Simulation summary

ZnWO₃ (Fddd) by r²SCAN+U => E(lowest non-FM order) − E(FM) -224 meV per magnetic atom
BaCa2MnPHF4 (R3m) by r²SCAN => E(lowest non-FM order) − E(FM) -200 meV per magnetic atom
BeNiScO4 (Pnma) by r²SCAN+U (remark: the magnetic order is undecided) => E(lowest non-FM order) − E(FM) 2 meV per magnetic atom
ZrMn2GaGe (I4mm) by r²SCAN => E(lowest non-FM order) − E(FM) -36 meV per magnetic atom
Mn₂WO₅ (P1̄) by r²SCAN+U => E(lowest non-FM order) − E(FM) -14 meV per magnetic atom
CrTiMoO₆ (P4₂nm) by r²SCAN+U => E(lowest non-FM order) − E(FM) 12 meV per magnetic atom
LiMnFeO3 (Cm) by r²SCAN+U => E(lowest non-FM order) − E(FM) -247 meV per magnetic atom
lithiated spinel lithium manganese(III) oxide by r²SCAN+U => E(lowest non-FM order) − E(FM) -57 meV per magnetic atom